DFT results

crystal, theory, remark, ΔE_r (each adsorbed species calculated separately) [eV]
reaction Mo((CH3)3CN)2(N(CH3)2)2* → Mo((CH3)3CN)2(CH3NCH2)(N(CH3)2)* + H* on Mo(111), RPBE//rev-vdW-DF2, this method puts whole depositions too far uphill, -0.71
the reaction CH3CH2CH2CH2* → CH3CH2CH2CH* + H* on Al-terminated γ-TiAl(110), RPBE//rev-vdW-DF2, not checked against measurements, -0.10